First-principles data

| Formula | Theory | r2SCAN-calculated average linear thermal expansivity at T = 300 K [×10⁻⁶ K⁻¹] | Average linear thermal expansion coefficient from 300 to 1000 K calculated with r2SCAN [×10⁻⁶ K⁻¹] | r2SCAN Grüneisen parameter γ at 300 K | (∂P/∂T)_V at 300 K (r2SCAN) [MPa/K] |
|---|---|---|---|---|---|
| sulvanite Cu3NbSe4 | r2SCAN, quasi-harmonic to first order | 13.8 | 14.3 | 0.91 | 1.56 |